(001)-oriented polar orthorhombic Hf0.5Zr0.5O2 (space group Pca2_1) between short-circuited tantalum-terminated TaN(111) electrodes, 8 cation planes thick, ordered alloy, rock-salt TaN strained to fit the film, abrupt single-domain model, polarization counted from cubic fluorite, with 1/2 O removed and 1/2 N added for each outermost cation at its top interface, at the top electrode / r²SCAN+rVV10 (remark: this method missed its lab check; an electrode reconstructed; a band edge is near the Fermi level in r2SCAN+rVV10, so carriers may spill into the film; includes any change in the interface's bonding) / effective screening length of the metal–ferroelectric interface 0.100 Å
tetragonal Al3Ru2 [I4/mmm, No. 139], vacancy-assisted Cr migration, on Al's site, paired with a vacancy of Al / RPBE on r²SCAN geometries (remark: the same calculation in r2SCAN missed its lab check; an upper bound) / diffusion activation energy at constant vacancy concentration 0.57 eV
anatase TiO2(001) bearing 4.7 terminal OH per nm², band of the O-H stretch of hydrogen-bonded OH bonded to Ti (the lower in wavenumber of 2 such; 2 modes per cell), 1.3 nm² cell / rev-vdW-DF2 (remark: such values missed their lab check in r2SCAN+rVV10; the real surface's full reconstruction is left out) / intensity-weighted band centre (harmonic) 2823 cm^-1
Tl-substituted In2O3 (Ia-3, 1.56% of In atoms replaced, dopant density 4.8×10²⁰ cm⁻³), periodic array of neutral dopants, site beside 6 O, at the undoped r2SCAN lattice, site symmetry 2, no spin-orbit coupling / TASK on r²SCAN geometries (remark: not checked against measurements; another form is close in energy, and other methods may prefer it) / ΔE on doping of the lowest split VBM level -0.008 eV / spectral weight in the lowest-energy level arising from valence band edge splitting 81 % / doping-induced shift of the second-lowest VBM-derived level 0.054 eV / share of the valence-band-edge spectral weight in the second-lowest split level 19 %